When CeK₃Pa₃Se₈ in R-3m, rhombohedral is calculated with r²SCAN+rVV10, the mean net atomic charge of K from Bader analysis is 0.80 e, the mean net atomic charge of Ce from Bader analysis is 1.75 e, the mean net atomic charge of Pa from Bader analysis is 1.97 e and the mean net atomic charge of Se from Bader analysis is -1.26 e.
We ran r²SCAN+rVV10 on C8H12F6N4O6S2Zn in P-1 and found that its modulus of rigidity is 5.1 GPa, its Young's modulus of elasticity is 13.2 GPa, its Poisson coefficient is 0.31, its calculated density is 2.01 g cm⁻³, its inverse volume compressibility is 9.9 GPa and its elastic anisotropy (universal index) is 2.7.